- HgAg2GeS2Te2 (C2), [010] axis strained uniaxially by -4.5%: HSE06 computed energy gap 0.7 eV
- AlAuS2 (P42/m): DD-r²SCANH computed energy gap 4.6 eV